formula & symmetry & case & method & remark & result \\
\hline
germanium(IV) nitride (Ge$_3$N$_4$) & I$\bar{4}$3d, #220 & Cu$_{i}^{0}$ center, 28-atom supercell & revPBE & - & calculated max. energy gap near E$_F$ 1.854 eV; calculated HOMO-LUMO gap 0.000 eV \\
Zr$_4$CN & Cmmm, #65 & (100) face, 7.6 Å thick & PBEsol & - & WF 3.50 eV \\
Ge$_2$SiC & P$\bar{4}$m2, #115 & Ge$_{Si}^{0}$ center, 32-atom supercell & PBEsol & - & near-Fermi-level density of states (DOS, window half-width ≈ 0.4 eV) 0.097 states/eV per atom \\
nitratine (sodium nitrate) & R$\bar{3}$c, #167 & Hg$_{Na}$ center, 1/8 substitution & mBJ & - & cell spin magnetic moment 1 Bohr magnetons; highest spin magnetic moment among all atomic sites 0.585 Bohr magnetons \\
ordered GaTe$_{0.5}$Se$_{0.5}$ & P6$_3$mc, #186 & sheet, 3 layers thick & PBE+D3(BJ) & doubtful & IP 4.50 eV \\
ScZnAlO$_4$ & R3m, #160 & (11$\bar{2}$0) face, 4.9 Å thick & LDA & - & EA 3.61 eV \\
scandium aluminate (ScAlO$_3$) & R3c, #161 & Pb$_{Al}$ center, 12.5% Pb-doped & PBEsol & - & cell spin magnetic moment 1 Bohr magnetons; highest spin magnetic moment among all atomic sites 0.132 Bohr magnetons \\
Ga2SeS & R3m & Cd substituting for Ga (next to 1 Ga and 3 S), 12.5% Cd & PBE+D3 & doubtful & cell spin magnetic moment 0.282 Bohr magnetons; highest spin magnetic moment among all atomic sites 0.028 Bohr magnetons \\